| crystal | case | functional | remark | result |
|---|---|---|---|---|
| bare rutile TiO2(110) | ordered monolayer of the thiol C7H8S (R-SH → RS* + H*, R = benzyl, H* on a surface anion), 5.23 molecules per nm², 2 per cell | rev-vdW-DF2 | sensitive to the slab's thickness; not every molecule is bonded to the surface; protons moved, so the layer isn't quite the equation's product | ⟨N_bonds⟩ (molecule–surface) 0.5 per molecule; distance from the adsorbed molecule's S to the surface Ti it is bonded to 2.38 Å |
| bare Ir(111) | ordered monolayer of the phosphonic acid C6H2F5O3P (R-PO(OH)2 → RPO3H* + ½ H2, R = pentafluorophenyl), 3.93 molecules per nm², 2 per cell | rev-vdW-DF2 | - | ⟨N_bonds⟩ (molecule–surface) 2 per molecule; bond length ⟨r(O_mol–Ir_surf)⟩ 2.20 Å |
| bare Cu(110) | ordered monolayer of the phosphonic acid C6H7O3P (R-PO(OH)2 → RPO3H* + ½ H2, R = phenyl), 3.72 molecules per nm², 1 per cell | rev-vdW-DF2 | - | ⟨N_bonds⟩ (molecule–surface) 3 per molecule; bond length ⟨r(O_mol–Cu_surf)⟩ 2.07 Å |
| clean Au(111) | ordered monolayer of the phosphonic acid C2H7O3P (R-PO(OH)2 → RPO3H* + ½ H2, R = ethyl), 3.43 molecules per nm², 1 per cell | rev-vdW-DF2 | without the herringbone reconstruction | ⟨N_bonds⟩ (molecule–surface) 2 per molecule; bond length ⟨r(O_mol–Au_surf)⟩ 2.29 Å |
| clean (0001) facet of α-phase Al2O3 | ordered monolayer of the phosphonic acid C6H2F5O3P (R-PO(OH)2 → RPO3H* + H*, R = pentafluorophenyl, H* on a surface anion), 3.41 molecules per nm², 2 per cell | rev-vdW-DF2 | protons moved, so the layer isn't quite the equation's product; includes a rearrangement of the surface | ⟨N_bonds⟩ (molecule–surface) 2 per molecule; bond length ⟨r(O_mol–Al_surf)⟩ 1.80 Å |
| clean Rh(111) | ordered monolayer of the thiol C6H6S (R-SH → RS* + ½ H2, R = phenyl), 3.22 molecules per nm², 1 per cell | rev-vdW-DF2 | - | ⟨N_bonds⟩ (molecule–surface) 6 per molecule; bond length ⟨r(C_mol–Rh_surf)⟩ 2.39 Å; bond length ⟨r(S_mol–Rh_surf)⟩ 2.49 Å |
| bare θ-TaN(0001), ending in Ta | ordered monolayer of the carboxylic acid C7H6O2 (R-COOH → RCOO* + ½ H2, R = phenyl), 3.36 molecules per nm², 1 per cell | rev-vdW-DF2 | a carboxylate has bent over, and binds through its carbon too | ⟨N_bonds⟩ (molecule–surface) 9 per molecule; bond length ⟨r(O_mol–Ta_surf)⟩ 2.27 Å; bond length ⟨r(C_mol–Ta_surf)⟩ 2.48 Å |
| clean (-111) surface of monoclinic ZrO2 | ordered monolayer of the amine C6H7N (R-NH2 → RNH2*, R = phenyl), 4.51 molecules per nm², 2 per cell | rev-vdW-DF2 | - | ⟨N_bonds⟩ (molecule–surface) 1 per molecule; bond length ⟨r(N_mol–Zr_surf)⟩ 2.49 Å |
| clean Co(0001) | ordered monolayer of the thiol C12H10S (R-SH → RS* + ½ H2, R = biphenyl-4-yl), 4.76 molecules per nm², 2 per cell | rev-vdW-DF2 | - | ⟨N_bonds⟩ (molecule–surface) 3 per molecule; bond length ⟨r(S_mol–Co_surf)⟩ 2.21 Å |
| clean Ni(111) | ordered monolayer of the sulfonic acid C6H6O3S (R-SO3H → RSO3* + ½ H2, R = phenyl), 3.21 molecules per nm², 1 per cell | rev-vdW-DF2 | - | ⟨N_bonds⟩ (molecule–surface) 2 per molecule; bond length ⟨r(O_mol–Ni_surf)⟩ 1.96 Å |
| clean (100) facet of TiN | ordered monolayer of the alkyne C8H6 (R-C≡CH → RCC* + ½ H2, R = phenyl), 3.2 molecules per nm², 2 per cell | rev-vdW-DF2 | - | ⟨N_bonds⟩ (molecule–surface) 2 per molecule; bond length ⟨r(C_mol–Ti_surf)⟩ 2.34 Å |
| (110) face of Si with one Si–H bond per top-layer atom | ordered monolayer of the alkyne C8H6 (Si-H* + R-C≡CH → Si-CH=CHR*, R = phenyl), 3.19 molecules per nm², 2 per cell | rev-vdW-DF2 | - | ⟨N_bonds⟩ (molecule–surface) 1 per molecule; bond length ⟨r(C_mol–Si_surf)⟩ 1.87 Å |
| bare tetragonal SrTiO3(001), TiO2-ended | ordered monolayer of the carboxylic acid C7H6O2 (R-COOH → RCOO* + H*, R = phenyl, H* on a surface anion), 3.3 molecules per nm², 1 per cell | rev-vdW-DF2 | - | ⟨N_bonds⟩ (molecule–surface) 2 per molecule; bond length ⟨r(O_mol–Ti_surf)⟩ 2.05 Å |